## Mg3CdTe4 (P-43m), P on Cd's site, an ordered alloy
DD-RSH-CAM results
distance from the P atom to its nearest neighbour, Te (charge +3): 2.50 Å
displacement of the P atom from the lattice site (charge +3): 0.02 Å
distance from the P atom to its nearest neighbour, Te (charge +2): 2.60 Å
displacement of the P atom from the lattice site (charge +2): 0.01 Å
distance from the P atom to its nearest neighbour, Te (charge +1): 2.69 Å
displacement of the P atom from the lattice site (charge +1): 0.01 Å